According to DFT-HSE06, TaNb2Cu2Al7 (Cm) (remark: doubtful: it includes the strain energy of another functional's geometry) has an E_form of -0.3 eV per atom.

According to DFT-r2SCAN, orthorhombic tantalum cobalt germanide Ta₃Co₄Ge₄ (Immm) has a calculated bandgap of 0.0 eV.

According to SOGGA, TaB (Cmcm) has a density of states within about 0.2 eV of the Fermi energy of 0.206 states/eV per atom and a Fermi-surface average of vF of 6.761 10⁵ m/s.

According to DFT-HSE06, tetragonal LiGa₃As₂Se₂ (P4̄m2) has an E_form of -0.7 eV per atom.

According to DFT-HSE06, tetragonal MnFe₃Ga₄ intermetallic (P4/mmm) (on the lattice of MnFe3Al4) has a calculated bandgap of 0.0 eV.

According to DFT (LDA), Re2CrMn3 (R-3m) has a density of states within about 0.2 eV of the Fermi energy of 0.740 states/eV per atom.

At the MACE-MPA-0 (machine-learned potential) level, cubic cobalt sesquioxide (Ia3̄) shows a lowest ω_opt(Γ) (< 0 if imaginary) of 94.09 1/cm.

At the MACE-MPA-0 (machine-learned potential) level, cubic TaRuFeTl intermetallic (F4̄3m) shows an average volume per atom of 16 Å³/atom.

According to rev-vdW-DF2, triclinic TeSeO₄ (P1̄) (remark: doubtful) has a directional harmonic mean hole mass ⟨1/mh*⟩⁻¹ of 1.783 m0 and a relative energy E_rel (reference: Pmmn ordering) of -25.79 meV atom⁻¹.

At the optPBE-vdW level, tetragonal MnCo₂PdNi₄ intermetallic (P4̄m2) shows a density of states within about 0.2 eV of the Fermi energy of 1.404 states/eV per atom, a spin polarization around the Fermi energy of -38.97 % and a highest spin moment of any atom of 2.943 μB.

At the DFT-HSE06 level, tetragonal ScV₂Ga₄ intermetallic (I4/mmm) shows an average volume per atom of 15 Å³/atom.

According to SCAN, trigonal Mn₂FePdNi₂ intermetallic (P3m1) has a net magnetic moment μ of 2.1 μB/atom.

At the r²SCAN+D3(BJ) level, hexagonal tungsten tantalum sulfide WTaS₄ (P6̄m2) shows an E_form of -1.1 eV per atom.

At the DFT-r2SCAN level, Mn2FePd9 (P-3m1) shows a density of states within about 0.4 eV of the Fermi energy of 0.683 states/eV per atom, a spin polarization around the Fermi energy of -27.56 % and a highest spin moment of any atom of 4.243 μB.

According to DFT-r2SCAN, hexagonal Gd₃MgCd₁₂ intermetallic (P6̄m2) has a density of states within about 0.4 eV of the Fermi energy of 0.468 states/eV per atom, a spin polarization around the Fermi energy of -9.81 % and a highest spin moment of any atom of 7.330 μB.

At the DFT-PBEsol level, cubic lanthanum gadolinium selenide La₆GdSe₈ (Fm3̄m) (-2.4% biaxial strain in the (001) plane) shows a net magnetic moment μ of 0.5 μB/atom.